## IrCp(CO)2 adsorbed on Ir(111) precovered with 5.0 O per nm², 1.61 nm² cell
rev-vdW-DF2 results
remark: an adsorbate's ring lies on the surface, and has nearly left its metal
minimum Ir-Ir bond length between adsorbate and surface: 2.57 Å
shortest adsorbate-to-substrate C–Ir bond distance: 2.00 Å
longest C–C bond in the adsorbed species: 1.52 Å
d_max(Ir-C) within the adsorbate: 2.14 Å
d_max(C-O) within the adsorbate: 1.18 Å